Crystal  Space group  Theory  Atomic volume [Å³/atom]
hexagonal MnN  P6₃/mmc  DFT (r2SCAN)  10.7
monoclinic CuSr₃N₂  C2/c  DFT (r2SCAN)  21.9
orthorhombic Al₂Ca₅N₄  Cmce  DFT (r2SCAN)  17.7